Simulation summary

MgHfO3 (space group R3c) was studied in evGW0@PBEsol, where its calculated bandgap equals 7.2 eV.